Calculated properties

We ran PET-OMAD-S (machine-learned potential) on Bi substituting for Se (next to 6 Pb) in MgPb2Se3 [P-3m1] (1 in 12) and found that its substitutional energy is 2.03 eV.
When O4Sc4Se4Ti(001) surface [C2/m] (film 16.2 angstroms in thickness) is calculated with r2SCAN meta-GGA, the surface energy is 0.83 J/m2.
We ran SevenNet-0 (machine-learned potential) on NiSb2Sn [P3m1] (remark: doubtful: it relaxed to a cell whose proportions differ from the given one's by over 8%) and found that its formation energy is 0.07 eV atom⁻¹.
When Cu3Ni2Pt [Cm] is calculated with GGA-PBEsol, the calculated band gap is 0.00 eV.
We ran r2SCAN meta-GGA on ordered Mg0.2Cd0.8O(100) surface [I-4] (film 3.9 angstroms in thickness) and found that its calculated band gap is 1.11 eV.
We ran r2SCAN meta-GGA on AgPt4(101) surface [I4/m] (film 9.9 angstroms in thickness) and found that its density of states N(E) averaged over approximately E_F ± 0.2 eV is 1.301 states/eV per atom.
When a thin film exposing the (100) face of Co3Ga (ca. 7 Å thick, outermost gallium exchanged for indium) is calculated with HSE06 hybrid DFT, the calculated band gap is 0.00 eV.
We ran r2SCAN meta-GGA on Au substituting for Rh (site 1 of 2) in NbRh [Pmma] (1 in 12) and found that its substitutional energy is 0.65 eV.
We ran r2SCAN+D3(BJ)-ATM on Bi on the Nb site (Bi_Nb) in NbOSc3 [R-3m] (substituted fraction x = 1/7) and found that its substitutional energy is -3.26 eV.
We ran r2SCAN meta-GGA on Fe on the Cu site (Fe_Cu) (site 1 of 2) in Ag3Cu4 [R3] (substituted fraction x = 1/16) and found that its density of states N(E) averaged over approximately E_F ± 0.4 eV is 0.318 states/eV per atom, its spin polarization near the Fermi level is -13.33 %, its net spin magnetic moment per cell is 3.156 μ_B and its maximum local spin moment is 3.180 μ_B.
We ran GGA-PBEsol on Cu2I3(010) surface [Cc] (film 18.4 angstroms in thickness) and found that its surface energy is 0.17 J/m2.
When scheelite-type KO4Tc(001) surface (film 9.4 angstroms in thickness) is calculated with GGA-PBEsol, the surface energy is 0.15 J/m2.